Computed values

compound; case; method; remark; quadrupole coupling C_Q of ²H [MHz]; field-gradient asymmetry η
amorphous InGaZnO4 of low density (4.75 g/cm³); "H atom (neighbours In at 1.91 Å (which has 5 O), In at 2.04 Å (5 O); nearest O at 2.49 and 2.52 Å) at an O vacancy holding two H (charge 0; as two H on metals; the missing O was bonded to 2 In and 1 Ga; nearest metals Ga at 1.7 Å, In at 2.0 Å, In at 2.4 Å, Ga at 3.3 Å and Zn at 3.8 Å)"; DFT-r2SCAN; "such values missed their lab check, which had only other elements; a learned potential made the glass; the sign means little, as η is near 1"; 0.032; 0.98